substitutional Sc on the Al site with a paired N vacancy at the 180° domain boundary on the (11-20) plane in wurtzite AlN, armchair IDB, q = +1, defect sites (0.333, 0.667, 0) and (-0.333, 0.333, 0) in the nonpolar reference cell, 1 complex per 107 Å² of boundary, IDB constrained to migrate as a flat plane
functional: r2SCAN on r2SCAN+rVV10 geometries
remark: not checked against measurements; uncorrected for its images' field, which can attract the wall
overall DW propagation barrier across the defect site (easier direction): 2.327 eV
overall migration barrier of the domain wall past the defect in the harder direction: 2.368 eV